Simulation summary

Formula, System, Functional, Remark, Energy of the molecular precursor state relative to the gas-phase molecule plus the empty glass [eV]
non-crystalline SiCN hydrogenated to 39 at.% H (cell formula Si36N22C28H54), "reaction Si-H + H2O → Si-OH + H2 of one molecule with one Si-H bond, at one 1.48 Å bond picked for a low product, with the attacked Si bonded to 2 H, 1 N and 1 C, and the leaving H to 1 Si", r2SCAN+rVV10, not checked against measurements; the glass is a bond-switching model, -0.40